When cleavage through a sheet of Te on Co sites in the (0001) plane of Co (P63/mmc) (4.78 Te per nm² or 1 per 4 primitive cells of the plane, neutral cell, cut between atomic planes 1.98 Å apart) is calculated with r²SCAN on rescaled PBEsol geometries (remark: not checked against measurements), the rigid ΔW$_{sep}$ per Te atom (doped minus pure crystal) is -1.93 eV, the σ$_{max}$ of the rigid traction–separation curve (estimated at the PBEsol peak position) is 24.0 GPa and the relative change in peak traction with respect to the pure crystal, estimated at the PBEsol peak opening is -30.7 %.